Calculations on Ca2Pd5As2 in P4/mmm with r2SCAN yield an unscreened Drude plasma frequency ħω_p of 3.82 eV, an unscreened plasma energy (minimum over polarisation directions) of 3.76 eV, a lowest plasmon energy of 11.84 eV, a plasmonic quality factor −ε1/ε2 at 633 nm of 0.23, a solar absorptance of an opaque sample of 40 % and a luminous transmittance of a 10 nm thick film of 30 %.
With r²SCAN shifted to the HSE06 gap, we obtain for KAl(CO3)(OH)2 (potassium aluminum hydroxycarbonate) in Cmcm a na(589 nm) of 1.49, a refractive index at 589 nm for light polarized along b of 1.61 and a c-axis refractive index at 589 nm of 1.58. When it is measured, the refractive index is 1.544 (at 589 nm, greatest principal value).
Calculations on Sc2FeRu2Rh3B2 in Pbam with r2SCAN yield a Rh 4d orbital occupancy per atom of 8.2, an occupied Rh 4d band centre relative to EF of -3.16 eV, a B 2p orbital occupancy per atom of 2.5 and an occupied B 2p band centre relative to EF of -4.24 eV.
Calculations on KPbScCl6 in P-31c with r²SCAN+rVV10 shifted to the HSE06 gap yield a refractive index at 589 nm (E ⊥ c) of 1.86 and a c-axis refractive index at 589 nm of 1.78.